{"formula": "monoclinic HfO2", "sg": "P21/c", "case": "Ca on Hf's site next to S on O's site, charge -1, spin 1/2, on the O site with 3 Hf at a mean 2.08 Å, about C1 symmetry, nucleus: O with 2 Hf at 1.97 to 2.03 Å and 1 Ca at 2.22 Å, 3.11 Å from the atom with the most spin", "xc": "r2SCAN on HSE06 geometries", "remark": "this charge is never the stable one", "quadrupole coupling eQVzz/h of ¹⁷O [MHz]": -1.07, "net spin on the atom (in its Voronoi cell) [electrons]": 0.019}
{"formula": "HfZrO4", "sg": "Pc", "case": "Ta on Hf's site, polar orthorhombic phase, Hf and Zr in alternate (001) planes, charge 0, spin 1/2, about C1 symmetry, nucleus: O with 1 Ta at 2.09 Å, 2 Zr at 2.14 to 2.25 Å and 1 Hf at 2.28 Å, 2.09 Å from the atom with the most spin", "xc": "r2SCAN on HSE06 geometries", "quadrupole coupling eQVzz/h of ¹⁷O [MHz]": -1.68, "net spin on the atom (in its Voronoi cell) [electrons]": 0.022}